Calculated properties

When FeRuGa [P1] is calculated with PBEsol+DMFT, the largest local d moment surviving at long times in the paramagnet is 1.873 μB and the largest unscreened (instantaneous) d-shell local moment is 2.403 μB.

When RuCo4Ni3 [Pmm2] is calculated with PBEsol+DMFT, the largest local d moment surviving at long times in the paramagnet is 1.102 μB, the largest unscreened (instantaneous) d-shell local moment is 1.697 μB and the effective mass enhancement is 2.203.

When Fe2Co2Pd3 [R3m] (+2.4% biaxial strain parallel to (0001)) is calculated with PBEsol+DMFT, the largest local d moment surviving at long times in the paramagnet is 2.658 μB and the largest unscreened (instantaneous) d-shell local moment is 2.860 μB.

When delta1-MoN is calculated with PBEsol+DMFT, the largest local d moment surviving at long times in the paramagnet is 0.098 μB, the largest unscreened (instantaneous) d-shell local moment is 1.699 μB and the effective mass enhancement is 1.115.

We ran PBEsol+DMFT on C15 ZrFe2 [Fd-3m] (using the NpFe2 cell parameters) and found that its largest local d moment surviving at long times in the paramagnet is 0.635 μB, its largest unscreened (instantaneous) d-shell local moment is 1.896 μB and its effective mass enhancement is 1.741.

We ran PBEsol+DMFT on FeGe2 [I4/mcm] (+0.75% uniaxial strain along [001]) and found that its largest local d moment surviving at long times in the paramagnet is 0.912 μB, its largest unscreened (instantaneous) d-shell local moment is 1.893 μB and its effective mass enhancement is 2.527.

When MgPbMn2Te4 [R3m] (on the lattice of MgHgMn2Te4) is calculated with PBEsol+DMFT, the largest local d moment surviving at long times in the paramagnet is 4.802 μB and the largest unscreened (instantaneous) d-shell local moment is 4.823 μB.

We ran PBEsol+DMFT on MnFe3Si4 [R3] (+1.6% biaxial strain parallel to (0001)) and found that its largest local d moment surviving at long times in the paramagnet is 0.596 μB, its largest unscreened (instantaneous) d-shell local moment is 1.911 μB and its effective mass enhancement is 1.544.

When Mn3B4 [Immm] (+2% biaxial strain parallel to (010)) is calculated with PBEsol+DMFT, the largest local d moment surviving at long times in the paramagnet is 1.312 μB, the largest unscreened (instantaneous) d-shell local moment is 2.253 μB and the effective mass enhancement is 3.355.

When ScInGaTiO6 [R3] (using the ScInGaCrO6 cell parameters) is calculated with PBEsol+DMFT, the largest local d moment surviving at long times in the paramagnet is 0.950 μB and the largest unscreened (instantaneous) d-shell local moment is 1.321 μB.

We ran PBEsol+DMFT on Al4Ru2CoCu [Amm2] and found that its largest local d moment surviving at long times in the paramagnet is 0.213 μB, its largest unscreened (instantaneous) d-shell local moment is 1.352 μB and its effective mass enhancement is 1.292.

When Ca2Fe2Cu [Immm] is calculated with PBEsol+DMFT (remark: not the ground state), the largest local d moment surviving at long times in the paramagnet is 1.889 μB, the largest unscreened (instantaneous) d-shell local moment is 2.288 μB and the effective mass enhancement is 6.227.

We ran PBEsol+DMFT on TiIrCoCu [F-43m] and found that its largest local d moment surviving at long times in the paramagnet is 0.491 μB, its largest unscreened (instantaneous) d-shell local moment is 1.566 μB and its effective mass enhancement is 1.464.

We ran PBEsol+DMFT on V2NiRh [Cmcm] (under uniaxial strain of +1% in the [100] direction) and found that its largest local d moment surviving at long times in the paramagnet is 0.435 μB, its largest unscreened (instantaneous) d-shell local moment is 1.935 μB and its effective mass enhancement is 1.452.

When MnFeGe [Pmmn] (at 2 GPa) is calculated with PBEsol+DMFT, the largest local d moment surviving at long times in the paramagnet is 2.953 μB and the largest unscreened (instantaneous) d-shell local moment is 3.247 μB.

When Heusler-type Mn3Si (under uniaxial strain of +0.5% in the [111] direction) is calculated with PBEsol+DMFT, the largest local d moment surviving at long times in the paramagnet is 2.243 μB and the largest unscreened (instantaneous) d-shell local moment is 2.711 μB.

When HfMoW2O10 [Cm] is calculated with PBEsol+DMFT, the largest local d moment surviving at long times in the paramagnet is 0.939 μB and the largest unscreened (instantaneous) d-shell local moment is 1.722 μB.

When Mo3S4Se2 [Cm] is calculated with PBEsol+DMFT, the largest local d moment surviving at long times in the paramagnet is 0.059 μB and the largest unscreened (instantaneous) d-shell local moment is 1.733 μB.

When Ru3Cu2Co2 [C2/m] is calculated with PBEsol+DMFT, the largest local d moment surviving at long times in the paramagnet is 0.598 μB, the largest unscreened (instantaneous) d-shell local moment is 1.588 μB and the effective mass enhancement is 1.603.

We ran PBEsol+DMFT on Ni3C [R-3c] and found that its largest local d moment surviving at long times in the paramagnet is 0.058 μB, its largest unscreened (instantaneous) d-shell local moment is 1.051 μB and its effective mass enhancement is 1.357.

We ran PBEsol+DMFT on CrTi2NbN4 [R3m] and found that its largest local d moment surviving at long times in the paramagnet is 2.423 μB and its largest unscreened (instantaneous) d-shell local moment is 2.765 μB.

When NbCoNi2Al4 [P4/mmm] is calculated with PBEsol+DMFT, the largest local d moment surviving at long times in the paramagnet is 0.530 μB, the largest unscreened (instantaneous) d-shell local moment is 1.725 μB and the effective mass enhancement is 1.558.

We ran PBEsol+DMFT on TaMo [Fd-3m] and found that its largest local d moment surviving at long times in the paramagnet is 0.064 μB, its largest unscreened (instantaneous) d-shell local moment is 1.749 μB and its effective mass enhancement is 1.039.

When Ba4NiAgO8 [Cmmm] (under uniaxial strain of -1% in the [100] direction) is calculated with PBEsol+DMFT, the largest local d moment surviving at long times in the paramagnet is 0.103 μB, the largest unscreened (instantaneous) d-shell local moment is 1.206 μB and the effective mass enhancement is 1.126.

We ran PBEsol+DMFT on MnFe3Pd [I4mm] and found that its largest local d moment surviving at long times in the paramagnet is 3.475 μB and its largest unscreened (instantaneous) d-shell local moment is 3.654 μB.

We ran PBEsol+DMFT on KRuO3 [R-3] (+1.5% biaxial strain parallel to (0001)) and found that its largest local d moment surviving at long times in the paramagnet is 0.286 μB, its largest unscreened (instantaneous) d-shell local moment is 1.668 μB and its effective mass enhancement is 1.286.

We ran PBEsol+DMFT on Ta2Co [I4/mcm] (+1% biaxial strain parallel to (110)) and found that its largest local d moment surviving at long times in the paramagnet is 0.099 μB, its largest unscreened (instantaneous) d-shell local moment is 1.437 μB and its effective mass enhancement is 1.077.

When TiMoCr2N4 [Pmm2] (at 4.5 GPa) is calculated with PBEsol+DMFT, the largest local d moment surviving at long times in the paramagnet is 2.690 μB and the largest unscreened (instantaneous) d-shell local moment is 2.950 μB.

We ran PBEsol+DMFT on MnAsSiO [Pmma] (remark: not the ground state) and found that its largest local d moment surviving at long times in the paramagnet is 3.502 μB and its largest unscreened (instantaneous) d-shell local moment is 3.689 μB.

We ran PBEsol+DMFT on AuVS2 [R-3m] (at a pressure of 5 GPa) and found that its largest local d moment surviving at long times in the paramagnet is 0.376 μB, its largest unscreened (instantaneous) d-shell local moment is 1.882 μB and its effective mass enhancement is 1.344.

We ran PBEsol+DMFT on B2 FeSi (+0.5% biaxial strain parallel to (111)) and found that its largest local d moment surviving at long times in the paramagnet is 0.100 μB, its largest unscreened (instantaneous) d-shell local moment is 1.554 μB and its effective mass enhancement is 1.291.

When ZrRuMnAl [F-43m] (under uniaxial strain of +1.6% in the [001] direction) is calculated with PBEsol+DMFT, the largest local d moment surviving at long times in the paramagnet is 2.262 μB and the largest unscreened (instantaneous) d-shell local moment is 2.756 μB.